Task: estimate the r2SCAN+rVV10 result for LiEuBi (Pnma).
Answer: elastic tensor component C44 35.9 GPa, elastic tensor component C55 29.8 GPa and elastic tensor component C66 34.7 GPa

Task: estimate the r2SCAN shifted to the HSE06 gap result for Tl₂SeCl₂F₄ (I4/mmm).
Answer: photon energy hν at the 1 per micron onset of direct absorption 3.61 eV, computed onset energy in excess of the band gap Eg 0.08 eV, photon energy hν at the 10 per micron onset of direct absorption 3.61 eV, direct optical absorption coefficient α at λ = 589 nm 0.00 per μm and ideal solar cell efficiency for a 0.5 μm thick absorber with direct absorption only 0.8 %

Task: estimate the r2SCAN+U result for KCeP4O12 (P21).
Answer: formation energy from the elements -2.8 eV atom⁻¹

Task: estimate the r2SCAN+rVV10 result for BaSeS2 (P-421m).
Answer: electron mass m* in the basal (ab) plane 0.60 m₀ and electron effective mass along c 1.6 m₀

Task: estimate the r2SCAN result for ordered Ge₀.₁₈₇₅Si₀.₈₁₂₅ (P1).
Answer: E_hull 5 meV/atom, E_coh 4.52 eV atom⁻¹ and mass per unit volume 2.94 g/cm³

Task: estimate the r2SCAN+rVV10 result for C₁₄H₁₆CuF₆N₈O₆S₂ (P-1).
Answer: S NQCC (absolute value) 3.57 MHz and highest pure quadrupole resonance frequency of sulfur 1.81 MHz

Q: What does r2SCAN give for BaLaIn₂ (P4/mmm)?
A: The average partial charge on barium by Bader partitioning is 1.12 e, the average partial charge on lanthanum by Bader partitioning is 1.22 e and the average partial charge on indium by Bader partitioning is -1.17 e.

Task: estimate the r2SCAN result for NaPuMo₂O₈ (I-4).
Answer: elastic tensor component C16 15.7 GPa